Compound; Space group; System; Theory; Result
GeC3O8; C2; boron substitutional on carbon (site 2 of 2), 1 in 6; LDA; "net spin magnetisation per cell 0.984 μ_B; max. atomic spin moment m_s 0.148 μ_B"
Ti3MoAl8; Imm2; -; r2SCAN; DOS near E_F (about ±0.4 eV) 0.517 states/eV per atom
α-caesium chloride; -; (110) surface, 11.5 Å film; HSE06@PBE; conduction band minimum below the vacuum level 0.78 eV
Ga2Al5As5Sb2; R3m; neutral antimony-on-arsenic antisite (site 5 of 5), 42-atom cell, from the pure elements; PET-MAD-S 1.6 (machine-learned potential); E_f 0.74 eV